Crystal, Case, Theory, Remark, Minimum Ta–N bond length [Å], Longest Ta-N bond distance [Å], d_min(Ta_ads–O_surf) [Å], Maximum Ta–O bond distance to the substrate [Å], Height z (z = 0 at the top heavy atom of the adsorbate-free surface) [Å]
amorphous Ta2O5 with a surface OH density of 4.7 nm⁻², "Ta atom (in C6H18N3Ta; bonded to 3 N, and to 2 O of the surface) of the adsorbed product of the step O-H* + O-Ta(NMe2)4* → (O)2Ta(NMe2)3* + HNMe2 (earlier: Ta(NMe2)5 binds at O-H and loses NMe2 as HNMe2), adsorbate coverage of 0.79 per nm²", r2SCAN+rVV10, "one small patch, and a learned potential made the glass; the surface is metastable, as it has a lower form; the product may have lower forms", 1.94, 1.97, 1.94, 2.25, 0.0